crystal & symmetry & system & functional & remark & result \\
\hline
Ru6IrAg & P4/mmm, No. 123 & neutral Ru-on-Ag antisite defect (RuAg), 32 atoms per supercell, pure elements as reference & HSE06 & doubtful: it includes the strain energy of another functional's geometry & energy of formation -2.31 eV \\
La2AgCu3As4 & C222, No. 21 & Ge substitutional on As (GeAs) (site 2 of 3), 1 of 12 replaced & LDA & doubtful: it includes the strain energy of another functional's geometry & substitution energy 0.20 eV \\